Computed values

[SevenNet-0 (machine-learned potential)] Ge₂SnN₄ (space group R3m): shear modulus (VRH average) = 85.73 GPa, Young's modulus E in the Hill approximation = 222.5 GPa, elastic constant C11 = 322.3 GPa, elastic constant C12 = 131.4 GPa, elastic constant C13 = 101.1 GPa, elastic constant C33 = 338.0 GPa